DFT results

hydrogen-terminated 4H-SiC (000-1) with bilayer-height steps, reaction CH4(g) + H* → CH3* + H2(g) (exchange with a surface group; the two bonds swap partners) at a surface Si atom at a step's edge, cell cross-section 2.62 nm² parallel to the surface | RPBE//r2SCAN+rVV10 (remark: not checked against measurements) | activation barrier from the adsorbed state: 3.66 eV | transition-state energy relative to the separated reactants: 3.75 eV | reverse activation energy from the adsorbed products: 3.04 eV | effective energy barrier including the desorption step (largest climb from any state to any later state): 3.75 eV
gaseous SeCl(NH2)⁻, doublet, in loosely held pieces, anion of: amidochloroselenium | ωB97X-D3(BJ) | zero-point energy: 0.695 eV | minimum harmonic frequency ω_min: 73 cm-1 | highest normal-mode frequency (harmonic): 3665 cm-1
amorphous InGaZnO4 (cooled at 3 K/ps), O atom (neighbours Ga at 1.90 Å (which has 4 O), Ga at 2.06 Å (5 O), In at 2.17 Å (5 O), In at 2.27 Å (5 O); 3.26 Å from the defect) at an O vacancy (charge +2; the missing O was bonded to 1 In, 1 Ga and 2 Zn; nearest metals Zn at 2.1 Å, Zn at 2.2 Å, Ga at 2.2 Å, In at 2.3 Å and Ga at 2.9 Å) | r2SCAN with half a core hole (remark: such values missed their lab check; a learned potential made the glass) | change in oxygen K-edge X-ray absorption onset energy from that of the same atom without the defect: 0.45 eV | O K-edge XAS centroid shift vs. the same atom in the defect-free structure: 0.19 eV
clean Si(001)-2×1, with one Sb atom just under the site, reaction Si2H6(g) → Si2H5* + H* (dissociative adsorption) at the two atoms of one dimer (bare Si and bare Si), 2.36 nm² cell | rev-vdW-DF2//r2SCAN+rVV10 (remark: not checked against measurements; its electronic state is in doubt) | precursor-state adsorption energy before reaction (negative = bound): -0.57 eV
amorphous HfO2 surface bearing 6.7 OH groups per nm², reaction Ru(tmm)(CO)3 → Ru(tmm)(CO)2* + CO (Ru(tmm)(CO)3 = tricarbonyl(trimethylenemethane)ruthenium) at a full inhibitor layer of bis(dimethylamino)dimethylsilane (bound by SiMe2(NMe2)2 + H* → SiC4H12N* + C2H7N; 1.7 per nm²), less one molecule per cell,, supercell area 1.19 nm², p_gas = 10 Pa | transition-state theory on ωB97M-V//r2SCAN+rVV10 (remark: not checked against measurements; a spectator ligand has slipped on or left its metal; one patch of a glass that a learned potential made; with estimated vibrations) | Arrhenius activation energy referenced to the adsorbed state at 250 °C: 1.77 eV | log10 of the rate constant from the adsorbed state in s⁻¹ at 250 °C: -3.9 | log10 of the back-reaction rate constant in s⁻¹ at 250 °C: 3.0 | log10 of the reaction probability at 250 °C: -11.9
octafluorocyclobutane adsorbed on bare W(110), molecularly adsorbed at 0.88 per nm² | r2SCAN+rVV10 | surface preparation energy (distortion to the adsorption geometry): 0.00 eV | ΔE_def of the adsorbate: 0.01 eV | adsorbate-surface interaction energy E_int at the adsorbed geometry: -0.42 eV | nonlocal correlation contribution to the adsorption energy (dispersion): -0.35 eV
BC* dissociation into B* and C* on Mo(110) | rev-vdW-DF2 (remark: not checked against measurements) | energy change of the surface reaction, each species adsorbed on its own: 0.44 eV
zinc-blende GeSi, Ta_{Si} defect, ordered model, charge +1, Ta relaxed off the site, like an interstitial beside a vacancy, no free-carrier scattering, 1e20 defects/cm³, 300 K, relaxation-time approximation | HSE06 (partly with r2SCAN force constants) + T-matrix and Boltzmann transport (remark: the same calculation in r2SCAN missed its lab check on dopants that give free carriers; from a small supercell, whose images affect the defect strongly; the real, disordered material conducts heat much less well) | phonon frequency at 50% cumulative lattice thermal conductivity: 1.1 THz | phonon mean free path Λ corresponding to a normalized cumulative thermal conductivity of 50%: 1100 nm